4H-SiC (P63mc), B on Si's site next to B on Si's site, 4H polytype, charge -1, C1 symmetry, local vibrational mode: the 4th highest of 5, in a phonon gap by r2SCAN => fraction of the mode's kinetic energy on a C atom 1.77 Å from the defect's B atom 0.38, fraction of the mode's kinetic energy on a C atom 1.75 Å from the defect's B atom 0.23, mode kinetic energy fraction on the defect B with the longer nearest-neighbor B–C distance 0.17